Within DFT (LDA), V3CoNi2Si3 (vanadium cobalt nickel silicide) (space group P3m1) is found to have a density of states within about 0.2 eV of the Fermi level of 0.847 states/eV per atom.
Within DFT-r2SCAN, the (110) surface of Au7Ag2In2 intermetallic (space group C2/m) (18.6-Å-thick slab) is found to have a density of states within about 0.2 eV of the Fermi level of 0.284 states/eV per atom.
Within DFT-r2SCAN, the (010) surface of CrIrNi intermetallic (space group P2_1/m) (4.2-Å-thick slab) is found to have a density of states within about 0.2 eV of the Fermi level of 1.066 states/eV per atom.
Within DFT-r2SCAN, the (100) surface of GdMn2Si2 (space group I4/mmm) (5.8 Å film) is found to have a density of states within about 0.2 eV of the Fermi level of 0.605 states/eV per atom, a spin polarisation near the Fermi level of 20.91 % and a largest spin moment on one atom of 7.246 μB.
Within DFT-PBEsol, Sc2PBi (space group P6_3/mmc) is found to have a density of states within about 0.2 eV of the Fermi level of 0.660 states/eV per atom, a shear modulus (Hill average) of 23.58 GPa, a Young's modulus (Hill average) of 64.56 GPa, an elastic constant C11 of 90.78 GPa, an elastic constant C12 of 75.61 GPa and an elastic constant C13 of 71.10 GPa.
Within TASK, MnNiSTe (space group R3m) (remark: doubtful) is found to have a density of states within about 0.2 eV of the Fermi level of 0.371 states/eV per atom, a mean Fermi velocity of 4.773 10⁵ m/s, a spin polarisation near the Fermi level of 22.81 % and a largest spin moment on one atom of 4.315 μB.
Within DFT-r2SCAN, the (101) surface of Ta4W5 intermetallic (space group I4/mmm) (12.1-Å-thick slab) is found to have a density of states within about 0.2 eV of the Fermi level of 0.772 states/eV per atom.
Within optB88-vdW, LaPtPdIn (space group P-6m2) is found to have a density of states within about 0.2 eV of the Fermi level of 0.475 states/eV per atom.
The (0001) surface of IrCo2Al4 (space group R-3m) (12.9 Å film) was studied in r2SCAN+rVV10, where its density of states within about 0.2 eV of the Fermi level equals 0.587 states/eV per atom.
Mg2PtPd3 intermetallic (space group Cmmm) was studied in DFT-PBEsol, where its density of states within about 0.2 eV of the Fermi level equals 0.473 states/eV per atom, its shear modulus (Hill average) equals 53.73 GPa, its Young's modulus (Hill average) equals 143.3 GPa, its Poisson's ratio (Hill average) equals 0.334, its longitudinal speed of sound in a polycrystal equals 4.578 km/s and its transverse speed of sound in a polycrystal equals 2.288 km/s.
The (010) surface of Sr2GeAsSb (space group P-1) (14.0-Å-thick slab) was studied in DFT-r2SCAN, where its density of states within about 0.2 eV of the Fermi level equals 0.091 states/eV per atom.
The (10-10) surface of Sc3Pd2Cu intermetallic (space group P-3m1) (11.9-Å-thick slab) was studied in HSE12, where its density of states within about 0.2 eV of the Fermi level equals 0.499 states/eV per atom.
Within SOGGA, the (100) surface of NbW2 intermetallic (space group Cmmm) (9.5-Å-thick slab) is found to have a density of states within about 0.2 eV of the Fermi level of 0.878 states/eV per atom.
Within HISS+SOC, a (100) slab of ScZrIn intermetallic (about 8 Å thick, with gallium in place of the outermost indium) is found to have a density of states within about 0.2 eV of the Fermi level of 0.740 states/eV per atom.
Within DFT-PBEsol, the (100) surface of PtAu intermetallic (space group Cmmm) (9.7-Å-thick slab) (remark: doubtful) is found to have a density of states within about 0.2 eV of the Fermi level of 0.770 states/eV per atom.
Within DFT-HSE06, the (11-20) surface of SrZnGa intermetallic (space group P6_3/mmc) (9.1-Å-thick slab) (remark: doubtful) is found to have a density of states within about 0.2 eV of the Fermi level of 0.713 states/eV per atom.
The (010) surface of Sr3In4Ga2 intermetallic (space group C2/m) (4.9-Å-thick slab) was studied in r2SCAN+SOC, where its density of states within about 0.2 eV of the Fermi level equals 0.609 states/eV per atom.
Within DFT-r2SCAN, a (110) slab of CaYS2 (calcium yttrium sulfide) (t_film ≈ 11 Å, surface ∥ parent {100}_cubic) is found to have a density of states within about 0.2 eV of the Fermi level of 0.273 states/eV per atom.
The (11-20) surface of Hf2Ni3CuAl2 intermetallic (space group P3m1) (4.1-Å-thick slab) was studied in DFT-HSE06, where its density of states within about 0.2 eV of the Fermi level equals 0.541 states/eV per atom.
Ta8Zn intermetallic (space group I4/mmm) was studied in DFT-PBEsol, where its density of states within about 0.2 eV of the Fermi level equals 0.904 states/eV per atom, its shear modulus (Hill average) equals 48.91 GPa, its Young's modulus (Hill average) equals 135.4 GPa, its elastic constant C11 equals 229.5 GPa, its elastic constant C12 equals 203.2 GPa and its elastic constant C13 equals 155.7 GPa.
Within DFT-PBEsol, a (110) slab of LaZrPd2 intermetallic (thickness: approx. 7 Å, indexing: ordered cell, substitution: Lu for outermost La) (remark: doubtful) is found to have a density of states within about 0.2 eV of the Fermi level of 0.825 states/eV per atom.
Within rVV10, an atomically thin sheet of PtSnNb2S8 (platinum tin niobium sulfide) (space group Pm) (number of layers: 1) is found to have a density of states within about 0.2 eV of the Fermi level of 0.360 states/eV per atom.
Within vdW-DF-C09, the (010) surface of La2Ni2Ga intermetallic (space group C2/c) (5.5-Å-thick slab) is found to have a density of states within about 0.2 eV of the Fermi level of 0.824 states/eV per atom.
The (100) surface of LaSc2Ga4 intermetallic (space group Immm) (8.1-Å-thick slab) was studied in HSE03, where its density of states within about 0.2 eV of the Fermi level equals 0.732 states/eV per atom.
The (110) surface of MgRuCoSi (magnesium ruthenium cobalt silicide) (space group F-43m) (8.2-Å-thick slab) was studied in r2SCAN+rVV10, where its density of states within about 0.2 eV of the Fermi level equals 0.735 states/eV per atom.
Within DFT-r2SCAN, the (010) surface of La6Ru2Zn intermetallic (space group C2/m) (5.2-Å-thick slab) is found to have a density of states within about 0.2 eV of the Fermi level of 0.962 states/eV per atom.
The (010) surface of SrAgAl2Si (strontium silver aluminum silicide) (space group Imm2) (6.6-Å-thick slab) was studied in vdW-DF-C09, where its density of states within about 0.2 eV of the Fermi level equals 0.406 states/eV per atom.
The (100) surface of SrIr2SnSb (strontium iridium tin antimonide) (space group P4/nmm) (8.8-Å-thick slab) was studied in DFT-PBEsol, where its density of states within about 0.2 eV of the Fermi level equals 0.557 states/eV per atom.
The (010) surface of MgSc5N6 (magnesium scandium nitride) (space group C2/m) (14.2-Å-thick slab) was studied in HISS, where its density of states within about 0.2 eV of the Fermi level equals 0.157 states/eV per atom.
A (110) slab of TaCuZn2 intermetallic (thickness t ≈ 8 Å) was studied in WC, where its density of states within about 0.2 eV of the Fermi level equals 0.447 states/eV per atom.
The (11-20) surface of Hf4GeC2P (space group P-6m2) (5.0-Å-thick slab) was studied in DFT-r2SCAN, where its density of states within about 0.2 eV of the Fermi level equals 0.525 states/eV per atom.
Within optPBE-vdW, the (100) surface of Ca2Rh2Sb (calcium rhodium antimonide) (space group C2/c) (19.2-Å-thick slab) is found to have a density of states within about 0.2 eV of the Fermi level of 0.374 states/eV per atom.